First-principles data

r2SCAN+rVV10 predicts that a (0001) slab of rhombohedral Ta3C2S2 (R-3m, #166) has a surface energy of 0.22 J/m².

r2SCAN+rVV10 predicts that a (001) slab of monoclinic PdAu3S8 (P2/m, #10) has a surface energy of 0.27 J/m².

r2SCAN+rVV10 predicts that a (100) slab of monoclinic Cs2TlP7 (Cm, #8) has a surface energy of 0.27 J/m².

DFT-LDA predicts that the (150) surface of YGe3 (Cmcm) has a surface energy of 1.12 J/m².

r²SCAN predicts that the (201) surface of MnCoGe (Pnma) has a surface energy of 1.58 J/m².

r²SCAN gives the (100) surface of NiTi2O5 (Cmcm) a surface energy of 0.88 J/m².

r2SCAN+rVV10 predicts that a (105) slab of tetragonal Ga2Te3 (I-42d, #122) has a surface energy of 0.49 J/m².

r2SCAN+rVV10 predicts that a (110) slab of tetragonal Hf2Au3 (I4/mmm, #139) has a surface energy of 1.70 J/m².

r²SCAN gives a (321) slab of Pu2C3-type Th2C3 (remark: perhaps lowered by a distortion) a surface energy of 1.49 J/m².

r²SCAN predicts that a (001) slab of tetragonal Cs3LiZnSe2I2 (I-4m2, #119) has a surface energy of 0.27 J/m².

r²SCAN gives a (111) slab of cubic Zr3NiAl2N (Fd-3m, #227) (without spin polarization) a surface energy of 2.01 J/m².

r²SCAN gives a (101) slab of orthorhombic perovskite SrNbO3 a surface energy of 1.32 J/m².

r2SCAN+rVV10 gives the (010) surface of Ta3C (Immm) a surface energy of 2.87 J/m².

r²SCAN predicts that a (10-13) slab of trigonal ErMg2SeS2 (P-3m1, #164) has a surface energy of 0.61 J/m².

r²SCAN gives a (130) slab of orthorhombic CaAlTiN3 (Cmcm, #63) (remark: perhaps lowered by a distortion) a surface energy of 0.95 J/m².

r²SCAN predicts that a (331) slab of cubic LiPdGa2 (Fm-3m, #225) (remark: perhaps lowered by a distortion) has a surface energy of 0.82 J/m².

r2SCAN+U gives a (10-10) slab of hexagonal SrMgMo3O8 (P6_3mc, #186) (remark: may be polar) a surface energy of 1.22 J/m².

r2SCAN+rVV10 gives a (001) slab of orthorhombic CoAsTe (Pbca, #61) (without spin polarization) a surface energy of 0.82 J/m².

r2SCAN+rVV10 gives a (10-2) slab of monoclinic TlNbSe3 (P2_1/c, #14) a surface energy of 0.38 J/m².

r2SCAN+rVV10 gives a (01-12) slab of rhombohedral NaOCN (R3m, #160) a surface energy of 0.28 J/m².

r²SCAN predicts that a (11-20) slab of trigonal Li2Ti4O9 (P3c1, #158) has a surface energy of 1.25 J/m².

r2SCAN+rVV10 predicts that a (110) slab of cristobalite-like GeSe2 (I-42d, #122) has a surface energy of 0.48 J/m².

r²SCAN predicts that a (100) slab of tetragonal CuFe4AlS8 (P-4, #81) has a surface energy of 0.59 J/m².

r²SCAN gives a (201) slab of monoclinic Sr2AlRhO6 (Cm, #8) a surface energy of 1.17 J/m².